C11b MoSi2, (110) slab, thickness t = 9.0 Å
functional: DFT-PBEsol
E_surf: 2.43 J m-2

H4NF in P63mc, (10-10) surface, 11.3 Å film
functional: r²SCAN+D3(BJ)
ionisation energy: 7.10 eV

Cs2O in Pnnm, (001) slab, thickness t = 8.4 Å
functional: HSEsol
calculated energy gap: 1.04 eV
expt.: bulk Cs2O (R-3m): band gap = 2.0 eV (approximate)

NiSe in P4/nmm
functional: DFT (LDA)
calculated energy gap: 0.00 eV

GeBiSbTe4 in C2/m, nanosheet, 1 monolayer
functional: DFT-HSE06
EA: 4.09 eV

γ-TiCu in P4/nmm, (001) surface, 17.5 Å film
functional: DFT-r2SCAN
workfunction: 4.24 eV

P-AuBr, Cd replacing Au, 6.25% Cd-doped, under +1.2% (001) epitaxial strain
functional: PBE+D3(BJ)
cell parameter a: 4.256 angstrom
cell length c: 12.34 angstrom
average of the 2 shortest interatomic distances from the doping site: 2.877 angstrom
per-atom volume change ΔV/V0: 1.538 %

CoNiSi2 in Pmn21, (010) slab, thickness t = 10.3 Å
functional: DFT-PBEsol
workfunction: 4.98 eV